OFR2 run on TiAu2Sn (P4/mmm), neutral Sn-on-Au antisite, 32-atom cell finished: D(E) averaged from about 0.4 eV below to about 0.4 eV above E_F = 0.630 states/eV per atom
DFT-r2SCAN run on KClF2 (R-3m) finished: volume per atom = 22.9 A^3/atom
vdW-DF-cx run on monoclinic V6C5 (C2/m), neutral vacancy on the carbon sublattice (site 1 of 3), 33-atom cell finished: D(E) averaged from about 0.4 eV below to about 0.4 eV above E_F = 0.519 states/eV per atom
DFT-r2SCAN run on (10-10) Ag7Pd2 surface (P-31m), 8.5 Å film finished: surface formation energy = 1.27 J m-2
MACE-MPA-0 (machine-learned potential) run on Ta5Zr3C8 (Cm), neutral interstitial oxygen, 48-atom cell, from the pure elements finished: E_form = 0.78 eV
PBEsol+DMFT run on chromium aluminum carbide MAX phase, rhenium atom occupying an aluminum lattice site, 1 in 8 finished: highest long-lived on-site d-electron moment in the paramagnetic (PM) phase = 0.513 μB, largest instantaneous d-shell magnetic moment = 2.004 μB
DFT (LDA) run on Pt7Cu (Fm-3m), Ni substituting for Cu, 1 in 4 (remark: doubtful) finished: total magnetization of the cell = 1.846 μB
r2SCAN-L run on CuIr3Hf4 (I4/mmm) finished: D(E) averaged from about 0.4 eV below to about 0.4 eV above E_F = 0.588 states/eV per atom
DFT-r2SCAN run on Al3N2P (Cm), neutral vacancy on the aluminum sublattice (site 2 of 6), 36-atom cell finished: calculated widest gap in the density of states around E_F = 0.939 eV, calculated ε(lowest unoccupied) − ε(highest occupied) = 0.000 eV
MS-PBEl run on Hf3TiNbN5 (R3m) (remark: doubtful) finished: D(E) averaged from about 0.4 eV below to about 0.4 eV above E_F = 0.364 states/eV per atom
DFT-PBEsol run on dihafnium sulfide (P63/mmc), gallium atom occupying a hafnium lattice site, 1 in 16 finished: D(E) averaged from about 0.4 eV below to about 0.4 eV above E_F = 0.418 states/eV per atom
TASK run on Ta2HfC2 (Immm) finished: D(E) averaged from about 0.4 eV below to about 0.4 eV above E_F = 0.272 states/eV per atom